Calculated properties

With HSE06 hybrid DFT, we obtain for a defect pair of barium on the hafnium site and fluorine on the oxygen site (Ba(Hf)–F(O)) in monoclinic HfO2 [P2_1/c] (O site with 3 Hf ligands, mean bond length 2.08 Å, net spin moment 0 μB when the charge is +1 and 1 μB when it is 0) (remark: one charge is never the lowest (negative U); the host also self-traps holes; such barriers missed their lab check, and real ones can be far lower) a classical barrier for hole capture at charge state 0 (configuration-coordinate diagram) of 0.19 eV.
Calculations on rhodium on the gallium site (Rh(Ga)) in monoclinic Ga2O3 (Ga site with 6 O ligands, mean bond length 2.00 Å, net spin moment 2 μB when the charge is +2 and 1 μB when it is +1) with r2SCAN meta-GGA (remark: one charge would lose its carrier to a band; the host also self-traps holes; such barriers missed their lab check, and real ones can be far lower) yield a classical barrier for hole capture at charge state +1 (configuration-coordinate diagram) of 0.18 eV and a hole capture barrier from Marcus theory (initial charge state +1) of 0.18 eV.
With DD-r2SCAN, we obtain for a defect pair of a silicon-on-carbon antisite and the oxygen interstitial (Si(C)–O(i)) in 4H-SiC (C k-site, spin moment 0 μB at q = +2, 1 μB at q = +1, not the ground-state structure at q = +2 but a metastable one) (remark: one charge is never the lowest (negative U); such barriers missed their lab check, and real ones can be far lower) a classical barrier for hole capture at charge state +1 (configuration-coordinate diagram) of 0.02 eV and a hole capture barrier from Marcus theory (initial charge state +1) of 0.01 eV.
Calculations on aluminum on the titanium site (Al(Ti)) in rutile (TiO2) (spin-polarized, total moment 2 μB at charge state +1 and 1 μB at charge state 0) with DD-r2SCAN (remark: the carrier changes its orbital on the way; depends on the cell's size; from an extrapolated curve; such barriers missed their lab check, and real ones can be far lower) yield a classical thermal barrier for electron capture from the 1D configuration-coordinate model, starting charge state +1 of 0.57 eV and a Marcus activation energy for electron capture by the defect in charge state +1 of 0.62 eV.
With HISS, we obtain for W on Hf's site next to interstitial H in HfZrO4 [Pc] (net spin 2 μB at charge -1 and 1 μB at charge -2, in a metastable form at charge -2) (remark: such barriers missed their lab check, and real ones can be far lower) a classical thermal barrier for electron capture from the 1D configuration-coordinate model, starting charge state -1 of 0.01 eV and a Marcus activation energy for electron capture by the defect in charge state -1 of 0.02 eV.